Relaxed structures from a DFT study of the gas-phase ligand exchange SnH2Cl2 + AlH3 → SnH3Cl + AlH2Cl

They can include metastable forms and fragments. Learned potentials proposed many of the starting structures.

The products' complex (1 Al, 2 Cl, 5 H and 1 Sn atoms, singlet), relaxed in ωB97X-D3(BJ):
9
pbc="F F F"
Sn 0.387 -1.295 -1.04
Cl 0.687 -0.114 2.032
Cl 0.342 1.114 -1.11
H 0.241 -1.581 -2.709
H 1.906 -1.713 -0.446
Al -0.508 1.43 1.117
H -2.009 0.978 0.902
H -0.988 -1.729 -0.173
H -0.059 2.91 1.427

An intermediate (1 Al, 2 Cl, 5 H and 1 Sn atoms, singlet), relaxed in ωB97X-D3(BJ):
9
pbc="F F F"
Sn 0.618 -0.108 1.247
Cl 1.703 1.36 2.716
Cl 0.179 1.645 -0.374
H -0.776 -0.504 2.1
H 1.874 -1.099 0.728
Al -0.838 -0.098 -1.586
H -2.381 0.245 -1.607
H -0.444 -1.124 -0.361
H 0.065 -0.317 -2.864
